Computed values

With r2SCAN, we obtain for Bi3SbV4O16 (space group P2) (remark: doubtful: the cell and its end members may not have kept one structure) a mixing energy relative to BiVO$_{4}$ and SbVO$_{4}$ in the Pbcn structure of 0.714 meV per atom.